Calculations on Cu2HgIn2Se4S (Cm, monoclinic) with DFT-LDA (remark: doubtful: it includes the strain energy of another functional's geometry) yield a formation energy referenced to the Cm phases of Cu2HgIn2S5 and Cu2HgIn2Se5 of -0.633 meV per atom.